According to r2SCAN with HSE06 band edges, Ga on In's site in InGa3N4 (P3m1) (in equilibrium with the phases into which the crystal would decompose) (remark: Its formation energy is below zero at every Fermi level, so either the crystal takes up this defect in bulk, or a competing phase that would limit it isn't listed) has a charge-state +1 formation energy (E_F at the VB maximum) of -0.26 eV and a charge-state 0 formation energy (E_F at the VB maximum) of -0.57 eV.